Computed values

Q: What does r2SCAN+rVV10 give for the added Al atom (originally bonded to 5 F) carrying 1 Cl (the surface has 1 F fewer) on α-AlF3(01-12) plus one AlF3 unit (1.92 nm² cell)?
A: The Bader atomic charge of Al is 2.60 e, the outward relaxation of the Al atom is 0.03 Å, the shortest Al-surface bond distance, d_min is 1.83 Å and the number of remaining Al–surface bonds is 4.

Q: What does r2SCAN+rVV10 give for a top Al atom (originally bonded to 3 O) on bare alpha-Al2O3(0001) (1.37 nm² cell)?
A: The Bader atomic charge of Al is 2.55 e and the shortest Al-surface bond distance, d_min is 1.69 Å.

Q: What does DFT-r2SCAN give for an interstitial aluminum atom in 3C-SiC in F-43m?
A: The Bader charge of the Al atom in charge state +3 is 2.48 e and the Bader charge of the Al atom in charge state +2 is 2.47 e.

Task: estimate the DFT-HSE06 result for substitutional Al on the N site in the TiN(001)/m-ZrO2(010)/TiN(001) metal–insulator–metal stack (2.4 Å from the electrode's outer plane at interface 1, at a site bonded to 5 Ti, 9.2×10¹³ per cm²) (remark: one site in one model; the defect moves or rebonds away from this site; includes another atom's leaving its site).
Answer: q_B(Al), the net Bader charge 2.53 e